Simulation summary

Task: estimate the r2SCAN meta-GGA result for In4IrNiY2 [Amm2].
Answer: avg. Im ε_inter for λ from 800 to 2500 nm 29

Task: estimate the r2SCAN meta-GGA result for Ta4GeC2N [P-6m2].
Answer: avg. Im ε_inter for λ from 800 to 2500 nm 39

Q: What does r2SCAN meta-GGA give for ScCeSi [I4/mmm]?
A: The avg. Im ε_inter for λ from 800 to 2500 nm is 20.

Task: estimate the r2SCAN meta-GGA result for SnAu2Er2 [P4_2/mnm].
Answer: avg. Im ε_inter for λ from 800 to 2500 nm 44

Task: estimate the r2SCAN meta-GGA result for AlMgLa [P6_3mc].
Answer: avg. Im ε_inter for λ from 800 to 2500 nm 37

Q: What does r2SCAN meta-GGA give for Rh5NbSc2B2 [P4/mbm]?
A: The avg. Im ε_inter for λ from 800 to 2500 nm is 27.

Q: What does r2SCAN meta-GGA give for MgRhPt [Imma]?
A: The avg. Im ε_inter for λ from 800 to 2500 nm is 61.

Q: What does r2SCAN meta-GGA give for MnNbTi3 [C2/m]?
A: The avg. Im ε_inter for λ from 800 to 2500 nm is 52.